Simulation summary

HSE06-D3(BJ)//r²SCAN+rVV10 run on amorphous HfO2 with 6.7 OH per nm², reaction O-H* + HfCp(OMe)3 → O-Hf(C5H5)(OMe)2* + MeOH (HfCp(OMe)3 = (cyclopentadienyl)trimethoxohafnium) at a full inhibitor layer of aniline (bound by aniline + OH* → C6H6N* + H2O; 4.2 per nm²), less one molecule per cell,, 1.19 nm² cell (remark: not checked against measurements; one patch of a glass that a learned potential made) finished: adsorbed-product state energy with respect to the isolated reactants = -1.41 eV, reaction energy from the separated reactants to the separated products = -0.93 eV
transition-state theory on r²SCAN+rVV10 run on bare TiN(100), reaction [C5H4N]* + Mo(cht)(CO)3 → [C5H4N]Mo(cht)(CO)2* + CO (Mo(cht)(CO)3 = tricarbonyl(cycloheptatriene)molybdenum) at a full inhibitor layer of pyridine (bound by pyridine → C5H4N* + ½ H2; 4.5 per nm²), 1.78 nm² cell, gas at 10 Pa (remark: not checked against measurements; from a constrained structure, not a true saddle; its electronic state is in doubt; the final products' energy is unknown; with estimated vibrations) finished: log10 of the site-normalised net rate (s⁻¹) at 150 °C, parallel reactions not considered = -63.3, log10 of the site-normalised net rate (s⁻¹) at 250 °C, parallel reactions not considered = -51.8, log10 of the site-normalised net rate (s⁻¹) at 350 °C, parallel reactions not considered = -44.0
transition-state theory on ωB97M-V//r²SCAN+rVV10 run on alpha-cristobalite SiO2(101) with 4.9 surface OCH3 sites/nm², reaction MoOCl4 → MoOCl4* (with its Mo=O added across a bond of the surface's Si, which opens), in-plane cell area 1.63 nm², pressure of the gas 10 Pa (remark: r2SCAN+rVV10 missed its lab check on sticking probabilities; the product can fall back, so it assumes a further step that takes 1 s; with estimated vibrations) finished: log10 of the site-normalised net rate (s⁻¹) at 150 °C, parallel reactions not considered = -32.7, log10 of the site-normalised net rate (s⁻¹) at 250 °C, parallel reactions not considered = -26.9, log10 of the site-normalised net rate (s⁻¹) at 350 °C, parallel reactions not considered = -24.3, log10 of the site-normalised net rate (s⁻¹) at 450 °C, parallel reactions not considered = -22.9